Computed values

HSE06 gives the W_Hf–C_O pair in monoclinic hafnium(IV) oxide (charge -2, spin 1, on the O site with 4 Hf at a mean 2.20 Å, about C1 symmetry, nucleus: Hf with 6 O at 2.08 to 2.27 Å and 1 C at 2.16 Å, 3.26 Å from the atom with the most spin) (remark: hardly checked against measurements for such a metal; the isotropic part lacks core polarization) an isotropic ¹⁷⁷Hf hyperfine coupling a of 22.2 MHz and an axial ¹⁷⁷Hf hyperfine coupling b (A∥ = a + 2b) of -0.57 MHz.